Computed values

* surface reaction C2H6(a) → C2H5(a) + H(a) on the Si termination of HfSi(210) (unit cell axes b < c < a): r2SCAN+rVV10//rev-vdW-DF2 (remark: the same calculation in rev-vdW-DF2 missed its lab check) energy barrier for the surface reaction from the adsorbed initial state 1.16 eV, transition-state energy referenced to the vapor-phase reactant 0.67 eV
* galena (PbS), interstitial chlorine atom (Cl_i): HSE06 (remark: a lower state may be missing; the guest may have taken a host atom's site; this method missed its lab check) maximum stable charge state, q_max 1 e
* the first transition state in the aqueous cleavage of the Si-H bond of Si(SiH3)(OH)2-H (a cluster model of silicon) by HF with H3O⁺, 3 further explicit waters, etchant at 1 mol/L, its parts already together, associative path; at this point: Si-F forms and 3 H transfers: ωB97M-V/SMD//B3LYP-D4 Wiberg bond index of the Si–H bond to the leaving group 0.87, q_IAO(central Si) 1.20 e, q_IAO(leaving H) -0.19 e, Wiberg index for the partially formed Si-F bond 0.19
* the gas-phase oxidative addition Rh(MeCp) + GeH4 → RhH(GeH3)(MeCp): ωB97X-D3(BJ) (remark: a species has a lower, rearranged form; a species has a lower isomer) product Ge-H distance for the bond that was broken 2.39 Å, Mayer bond order between the formerly bonded Ge and H atoms in the product 0.10, interatomic distance R(Rh-Ge) of the newly created bond in the product 2.38 Å, MBO(Rh–Ge) for the new bond in the product 0.91, interatomic distance R(Rh-H) of the newly created bond in the product 1.57 Å, MBO(Rh–H) for the new bond in the product 0.83
* gas-phase dissociation SbCl2(OSiMe3)⁺ → SbCl(OSiMe3) + Cl⁺: ωB97M-V//ωB97X-D3(BJ) (remark: not checked against measurements) ΔE of dissociation at 0 K 7.31 eV
* α-quartz SiO2(0001) with 9.7 F per nm², after replacing 2.8 O per nm² by 2 F each, 1.44 nm² cell: HSE06//r2SCAN+rVV10 shift of the vacuum level from the unmodified surface, relative to the potential deep in the slab 0.04 eV
* wurtzite AlN (space group P63mc), Sr on Al's site, charge 0, spin 1/2, about Cs symmetry, nucleus: Sr with 5 N at 2.28 to 2.95 Å, part of the defect, 2.28 Å from the atom with the most spin: DD-PBE0 on HSE06 geometries electric quadrupole coupling constant of strontium-87 64.6 MHz, Voronoi spin population of the atom 0.054 electrons
* cleavage of Si2H6* into SiH3SiH2* + H* on a δ-Ni2Si(100) slab (cell axes b < a < c) terminated by Ni and pre-covered by 13.4 Si per nm², cell cross-section 1.05 nm^2: harmonic transition-state theory on RPBE//rev-vdW-DF2 (remark: the surface itself rearranges) log10 of the reverse rate coefficient in s⁻¹ per surface site at 300 °C, for unit coverages of the reacting species -4.4, base-10 logarithm of the reactive sticking coefficient at 300 °C -10.8
* single aluminum vacancy near the interface of fully strained Al0.25Ga0.75N on (0001)-oriented GaN, 1.0 Å inside Al0.25Ga0.75N, measured from interface 2 with the N-polar (000-1) face of GaN, bonded to 4 N: HSE06 (remark: one site in one model; the defect moves or rebonds away from this site; this method missed its lab check; includes rebonding) position of the vertical +4 → +3 level above the top of the valence band of GaN 1.21 eV, reorganisation energy released in charge state +3 after vertical charge transition from +4 1.18 eV, position of the vertical +3 → +4 level above the top of the valence band of GaN -0.48 eV, reorganisation energy released in charge state +4 after vertical charge transition from +3 0.51 eV, 1D configuration coordinate offset ΔQ, charge states +4/+3 6.3 amu^½ Å
* 2H-MoS2 (space group P63/mmc, hexagonal), fluorine-nitrogen pair (F_S–N_S), 2H polytype, at the measured lattice, charge -1, Cs symmetry, atom: the defect's N, with 3 Mo as neighbours: r2SCAN largest eigenvalue of the on-site force-constant matrix (all other atoms held fixed) 17.1 eV/Å², self-force constant along the middle principal axis with the rest of the lattice frozen 16.9 eV/Å², smallest eigenvalue of the on-site force-constant matrix with all other atoms held fixed 14.1 eV/Å²
* clean m-ZrO2(-111), C atom (bonded to 3 H and C; one of 2 alike) of intact adsorbed ZnEt2, 0.75 nm⁻² coverage: r2SCAN ΔSCF on r2SCAN+rVV10 geometries (remark: its lab check passed, but had no case like this) BE(C 1s) relative to E_vac of the surface prior to adsorption (single-line experimental calibration) 289.69 eV
* β-Si3N4 (space group P63/m), Si on N's site next to interstitial H, on the N site with 3 Si neighbours at a mean 1.74 Å, net spin 1 μB at charge -1 and 0 μB at charge -2, in a metastable form at charge -1: HISS (remark: one charge is never the lowest (negative U); the pair isn't bound at some charges; such values missed their lab check) PL FWHM (0 K, electron capture, initial charge -1) 0.63 eV, PL band width W(0 K) for hole capture by the -2 state 0.53 eV
* the reaction SiH3N(CH3)2* → N(CH3)2* + SiH3* on Ni/Si-terminated NiSi(111) precovered with 1.3 iPr-amd per nm², 1.54 nm² cell, iPr-amd: N,N'-diisopropylacetamidinate: RPBE//rev-vdW-DF2 (remark: only an estimate, as no saddle converged) transition-state energy referenced to the vapor-phase reactant 1.35 eV
* zinc blende AlN with Zn on 8.33% of the cation sites and Ge on 8.33% of the cation sites, stress-free, one quasi-random Al40Zn4Ge4N48 cell: r2SCAN+rVV10 (remark: the same calculation in HSE06 missed its lab check) computed band gap (counting any defect levels) 2.69 eV
* AlF3, primary knock-on aluminum atom, α-AlF3, 6 F neighbours, 176-atom supercell at 0 K, PKA direction [-0.28 1 -0.72 -0.28], 24° from the closest bond direction, impact parameter 0.8 Å with the F atom 1.6 Å ahead, single trajectory at E_PKA = 74 eV: r2SCAN molecular dynamics time of maximum E_pot 76.8 fs, PKA displacement magnitude Δr at maximum E_pot 4.28 Å, closest approach between any two aluminum atoms in the cell 2.01 Å, minimum Al–F distance reached in the cell 1.09 Å, closest approach between any two fluorine atoms in the cell 1.69 Å
* interstitial H near the interface of amorphous Al2O3 on bixbyite In2O3(001), 7.3 Å into the bixbyite In2O3 from interface 1, bonded to 1 O at charge +1, bonded to 2 In at charge -1: HSE06 (remark: one site in one model; one charge is only metastable; its depth differs with its charge; this method missed its lab check; includes rebonding) reorganisation energy released in charge state +1 after vertical charge transition from 0 4.99 eV, 1D configuration coordinate offset ΔQ, charge states +1/0 7.4 amu^½ Å